compound	space group	system	functional	CBM effective mass [m₀]
InGaMgO4	R3m	-	PBEsol	0.24
pyrite-type SiN2	-	(001) biaxial strain, ε∥ = +2.4%, ε⊥ = 0	SCAN+rVV10	0.60
KRhGeS4	Imma	-	PBEsol	0.82
CsNbCl6	R-3m	-	PBEsol	1.00